Calculated properties

When Ca$_3$La$_2$Te$_6$ [R$\bar{3}$m] is calculated with HSE06, the calculated energy gap is 1.9 eV.
When monoclinic KAlSbCl7 [Cc] is calculated with PBE, the calculated energy gap is 4.2 eV.
When MnNb3O6 [Immm] is calculated with PBE, the calculated energy gap is 0.0 eV.
We ran HSE06 on BiGe$_3$Te$_5$Tl [R3m] and found that its calculated energy gap is 0.2 eV.